- Ca3Mg3In2Ga (P-62m): r2SCAN+D3(BJ)-ATM theoretical energy band gap 0.00 eV
- Ba2In2O5 (P4/mmm), substitutional Cd on the In site, 1-in-8 replacement: r²SCAN a 4.213 Å, unit-cell edge length c 8.374 Å, average nearest-neighbor distance at the 5-coordinate dopant site 2.178 Å, relative variation of the volume per atom 0.349 %
- Rh3BSn (I4/mcm), (100) surface, 11.4 Å film: HSE theoretical energy band gap 0.00 eV
- MoCo6Al (P-6m2), neutral Co vacancy (site 2 of 2), 24-atom cell, chemical potentials of the pure elements: HSE (remark: doubtful: it includes the strain energy of another functional's geometry) defect formation energy 0.56 eV